Computed values

[GFN1-xTB (tight binding)] SnGe7 (P-43m): lowest optical phonon at the zone centre (negative if imaginary) = 51.61 cm⁻¹